Simulation summary

NiPt₂ (P3̄m1) by vdW-DF2 -> net magnetic moment 0.53 μB/atom
HfCrF₆ (I4/mmm), at 6 GPa by N12 -> net magnetic moment 0.50 μB/atom
Fe2As2N3Br3 (P1) by MS0 -> net magnetic moment 0.00 μB/atom
VLuPO (Pmma), +2% biaxial strain in the (100) plane, other dimensions held by HSE06 -> net magnetic moment 0.00 μB/atom
Cu₂UAs₂ (P3̄m1) by MS-B86bl -> net magnetic moment 0.40 μB/atom
AlFe₂ScO₆ (P4/mmm) by GGA-PBEsol -> net magnetic moment 0.48 μB/atom
SnNi₅Mg (P4/mmm), on the lattice of MgPd5Sn by PBEsol+SOC -> net magnetic moment 0.17 μB/atom
VBaAs₂O₈ (C2/m) by GGA-PBEsol -> net magnetic moment 0.08 μB/atom
Pd₂Ni₄Fe₆Mn₃ (P1̄), on the lattice of Mn3Fe6Co2Ni4 by GGA-PBEsol (remark: doubtful) -> net magnetic moment 0.52 μB/atom
NpRh2Ge2 (I4/mmm), +1.5% uniaxial strain along [001] by PBEsol+SOC -> net magnetic moment 0.72 μB/atom
V₂Sc₂O₇ (C2/m), spins ferromagnetic by HSE06 -> net magnetic moment 0.18 μB/atom
Sn₃CoMn₂ (Cmmm) by WC -> net magnetic moment 0.81 μB/atom
KLiIrCl6 (P312) by GGA-PBEsol -> net magnetic moment 0.11 μB/atom
Ni₈Co₄Fe (C2/m), at 4 GPa by HSE12 -> net magnetic moment 1.32 μB/atom
Fe2Pt (C2/m) by BEEF-vdW -> net magnetic moment 1.98 μB/atom
Al₅CoRh₄ (P4/mmm) by GGA-PBEsol -> net magnetic moment 0.03 μB/atom
Co4FePtNi12 (P-1), -2% uniaxial strain along [100] by r²SCAN -> net magnetic moment 1.08 μB/atom
TaNi7 (C2/m), spins ferromagnetic by GGA-PBEsol -> net magnetic moment 0.00 μB/atom
MnS₂ (P6₃mc), spins up-up-down-down by r2SCAN+rVV10 -> net magnetic moment 0.00 μB/atom
Cr₃As₂O₈ (P1̄), on the lattice of Cu3As2O8 by r²SCAN -> net magnetic moment 0.92 μB/atom
Ni₆Co₂FeMn₃ (Pmm2), +2% biaxial strain in the (001) plane by r²SCAN (remark: doubtful: it relaxed to a cell whose proportions differ from the given one's by over 8%) -> net magnetic moment 1.84 μB/atom
bcc Fe (Im-3m), -2.4% uniaxial strain along [111] by WC -> net magnetic moment 2.05 μB/atom; vs measured: unstrained Fe (Im-3m): saturation moment per atom = 2.22 μB (ground state)
ZrMnCuS₄ (Imma) by r²SCAN -> net magnetic moment 0.57 μB/atom
SmAsO₄ (I4₁/a), +0.8% biaxial strain in the (001) plane by HSE12 -> net magnetic moment 0.83 μB/atom